We ran r2SCAN+rVV10 on the etch step (*O)2SiF2 + HF(g) → (*O)SiF3 + *OH (HF breaking the Si-O back bond) on amorphous SiO2 with 4.1 OH per nm² (at a site where one Si atom starts bonded to F at 1.58, F at 1.58, O at 1.59, O at 1.61 Å, 1.45 nm² cell) (remark: this method missed its lab check on barriers; one patch of a glass that a learned potential made; one site of one small amorphous model; the surface is metastable, as it has a lower form) and found that its energy barrier from the adsorbed state is 1.06 eV.